Crystal	Space group	Theory	Result
Y3RhPt2InGe2	Amm2, No. 38	r²SCAN	R at λ = 450 nm 47 %; R at λ = 550 nm 47 %; R at λ = 633 nm 48 %; R at λ = 650 nm 48 %
cesium manganese oxide (CsMn4O8)	C2/m, No. 12	r²SCAN+U	electron m* (∥ b) 1.2 mₑ; electron mass parallel to the a-axis 2.6 mₑ
lithium strontium silicide (Li2Sr3Si2)	Pbcm, No. 57	r²SCAN	calculated direct band gap 0.59 eV
rubidium barium neptunium sulfide (Rb2BaNpS4)	P2/m, No. 10	r²SCAN+rVV10	energy above hull (E_hull) 37 meV per atom; cohesive energy 4.51 eV per atom; calculated density 4.54 g/cm³; spin-orbit-corrected formation energy per atom -1.883 eV per atom
chromium aluminum germanide (Cr4Al13Ge4)	F-43m, No. 216	r²SCAN	log-log slope of magnetic moment versus volume 2.27; K 112 GPa
neodymium europium copper sulfide (NdEuCuS3)	Pnma, No. 62	r²SCAN	m*_DOS (electrons) 1.9 mₑ; conduction-band effective DOS at 300 K 6.5e+19 per cm³; gap to the next-higher conduction band in the same spin channel 0.07 eV; density-of-states mass md* for holes 34 mₑ; valence band effective density of states Nv at 300 K 4.9e+21 per cm³; spacing between the uppermost valence band and the next one of like spin 0.00 eV
MoNi6Cu intermetallic	P4/mmm, No. 123	r²SCAN	μ_0M_s 0.060 T; spin polarisation at the Fermi level -59 %
iron neptunium oxide (FeNpO4)	P21/c, No. 14	r²SCAN+U	distance between the nearest neptunium and oxygen atoms 1.95 Å; distance between the nearest iron and oxygen atoms 2.04 Å